Calculated properties

According to LDA, In substituting for Hf (site 2 of 2) in Hf4ZrS10 (P-3m1) (1 in 12) (remark: doubtful: it includes the strain energy of another functional's geometry) has a substitution energy E_sub of 4.62 eV.

According to PBEsol, ordered La₂Te₀.₇₅S₂.₂₅ (C2, No. 5) has an enthalpy of formation of -1.94 eV atom⁻¹.